Computed values

compound  symmetry  case  theory  remark  result
monoclinic HfO2  -  S-S pair (S_O–S_O), charge state 0, at the O site coordinated by 3 Hf at 2.04–2.14 Å  r2SCAN  such values missed their lab check  initial-state chemical shift of the oxygen 1s binding energy for one atom 2.4 Å from the centre of the defect, referenced to the perfect lattice -0.14 eV; initial-state chemical shift of the oxygen 1s binding energy for one atom 2.6 Å from the centre of the defect, referenced to the perfect lattice -0.03 eV; initial-state chemical shift of the oxygen 1s binding energy for one atom 3.0 Å from the centre of the defect, referenced to the perfect lattice 0.19 eV; initial-state chemical shift of the oxygen 1s binding energy for one atom 3.4 Å from the centre of the defect, referenced to the perfect lattice 0.10 eV; initial-state chemical shift of the oxygen 1s binding energy for one atom 3.7 Å from the centre of the defect, referenced to the perfect lattice 0.28 eV; initial-state ΔE_B(O 1s) w.r.t. perfect crystal (avg. of 2 atoms at r = 3.8 Å from defect center, lower-valued of 2 site types at this r) -0.16 eV
ordered Hf0.5Zr0.5O2  Pc  Ta-O pair (Ta_Hf–O_i), polar orthorhombic phase, alternating Hf/Zr (001) layers, charge state +1, O site coordinated by 2 Zr (2.04–2.16 Å) and 1 Hf (2.13 Å)  r2SCAN  such values missed their lab check  initial-state chemical shift of the oxygen 1s binding energy for one atom 0.9 Å from the centre of the defect, referenced to the perfect lattice 2.61 eV; initial-state chemical shift of the oxygen 1s binding energy for one atom 1.5 Å from the centre of the defect, referenced to the perfect lattice 2.36 eV; initial-state chemical shift of the oxygen 1s binding energy for one atom 1.9 Å from the centre of the defect, referenced to the perfect lattice 0.42 eV; initial-state chemical shift of the oxygen 1s binding energy for one atom 2.0 Å from the centre of the defect, referenced to the perfect lattice 0.60 eV; initial-state chemical shift of the oxygen 1s binding energy for one atom 2.5 Å from the centre of the defect, referenced to the perfect lattice 0.31 eV; initial-state chemical shift of the oxygen 1s binding energy for one atom 2.6 Å from the centre of the defect, referenced to the perfect lattice 0.62 eV